Task: estimate the r2SCAN with HSE06 band edges result for W_i in α-AlF3.
Answer: unpaired-electron count n_unp at a net charge of +5 1, unpaired-electron count n_unp at a net charge of +4 2, unpaired-electron count n_unp at a net charge of +3 3, unpaired-electron count n_unp at a net charge of +2 2, unpaired-electron count n_unp at a net charge of +1 1 and unpaired-electron count n_unp at a net charge of -1 1

Task: estimate the r2SCAN with HSE06 band edges result for Li_Sr in monoclinic BaSrMgSi2O7 (P2_1) (remark: further charges may be stable).
Answer: unpaired-electron count n_unp at a net charge of 0 1 and unpaired-electron count n_unp at a net charge of -1 0.00

Task: estimate the r2SCAN with HSE06 band edges result for Li on Hg's site in Na2HgO2 (I4/mmm) (remark: further charges may be stable).
Answer: unpaired-electron count n_unp at a net charge of 0 1 and unpaired-electron count n_unp at a net charge of -1 0.00

Q: What does r2SCAN+rVV10 with HSE06 band edges give for Mn_Cu in tetragonal Cu2MoSe4 (P-42m)?
A: The unpaired-electron count n_unp at a net charge of +1 is 5, the unpaired-electron count n_unp at a net charge of 0 is 4 and the unpaired-electron count n_unp at a net charge of -1 is 3.

Q: What does r2SCAN with HSE06 band edges give for Li_Sr in rhombohedral Sr2O(CN2) (R-3m) (remark: further charges may be stable)?
A: The unpaired-electron count n_unp at a net charge of 0 is 1 and the unpaired-electron count n_unp at a net charge of -1 is 0.00.

Task: estimate the r2SCAN with HSE06 band edges result for Cd on Ge's site in diamond-cubic Ge (Fd-3m) (remark: further charges may be stable).
Answer: unpaired-electron count n_unp at a net charge of 0 0.00, unpaired-electron count n_unp at a net charge of -1 1 and unpaired-electron count n_unp at a net charge of -2 0.00

Q: What does r2SCAN+rVV10 with HSE06 band edges give for V_F in monoclinic Sn5(BF4)F9 (P2_1/c) (site 4e at 0.12 0.02 0.5) (remark: further charges may be stable)?
A: The unpaired-electron count n_unp at a net charge of +1 is 0.00, the unpaired-electron count n_unp at a net charge of 0 is 1 and the unpaired-electron count n_unp at a net charge of -1 is 0.00.

Task: estimate the r2SCAN with HSE06 band edges result for N_O in cubic Ba2TiSnO6 (Fm-3m).
Answer: unpaired-electron count n_unp at a net charge of +1 2, unpaired-electron count n_unp at a net charge of 0 1 and unpaired-electron count n_unp at a net charge of -1 0.00

Task: estimate the r2SCAN with HSE06 band edges result for Sr_Sc in orthorhombic SrSc2O4 (Pnma) (site 4c at 0.07 0.25 0.39) (remark: further charges may be stable).
Answer: unpaired-electron count n_unp at a net charge of 0 1 and unpaired-electron count n_unp at a net charge of -1 0.00

Q: What does r2SCAN with HSE06 band edges give for Co_Mg in spinel MgSc2Se4?
A: The unpaired-electron count n_unp at a net charge of 0 is 3 and the unpaired-electron count n_unp at a net charge of -1 is 2.

Q: What does r2SCAN+rVV10 with HSE06 band edges give for Eu_Bi in orthorhombic Ba2BiInS5 (Cmc2_1)?
A: The unpaired-electron count n_unp at a net charge of 0 is 6 and the unpaired-electron count n_unp at a net charge of -1 is 7.

Task: estimate the r2SCAN with HSE06 band edges result for Be on B's site in Ba7Zr(BO3)6 (R-3).
Answer: unpaired-electron count n_unp at a net charge of +1 0.00, unpaired-electron count n_unp at a net charge of 0 1 and unpaired-electron count n_unp at a net charge of -1 0.00

Task: estimate the r2SCAN with HSE06 band edges result for Si on Ga's site in GaVO4 (Cmcm) (remark: further charges may be stable).
Answer: unpaired-electron count n_unp at a net charge of +1 0.00 and unpaired-electron count n_unp at a net charge of 0 1

Q: What does r2SCAN with HSE06 band edges give for Cl_i in hexagonal Ca(OH)Cl (P6_3mc)?
A: The unpaired-electron count n_unp at a net charge of +1 is 0.00, the unpaired-electron count n_unp at a net charge of 0 is 1 and the unpaired-electron count n_unp at a net charge of -1 is 0.00.

Task: estimate the r2SCAN with HSE06 band edges result for Li_Zn in rhombohedral KZn2(BO3)Cl2 (R32) (remark: further charges may be stable).
Answer: unpaired-electron count n_unp at a net charge of 0 1 and unpaired-electron count n_unp at a net charge of -1 0.00

Task: estimate the r2SCAN with HSE06 band edges result for Ga on Ta's site in wolframite-type GaTaO4 (P2/c) (remark: further charges may be stable).
Answer: unpaired-electron count n_unp at a net charge of +3 1, unpaired-electron count n_unp at a net charge of +2 0.00, unpaired-electron count n_unp at a net charge of -1 1 and unpaired-electron count n_unp at a net charge of -2 0.00